Computed values

Formula; Theory; Remark; O vacancy filling energy standard deviation across sites (½N2 as the source, initial charge 0, final charge -1, Fermi energy at the CBM) [eV]; O vacancy filling energy standard deviation across sites (½N2 as the source, initial charge +2, final charge -1, Fermi energy at the CBM) [eV]
nitrogen incorporated in place of oxygen in an amorphous InGaZnO4 network quenched at 3 kelvin per picosecond; HISS; "a learned potential made the glass; not checked against measurements, and a related check on crystals missed"; 0.53; 1.17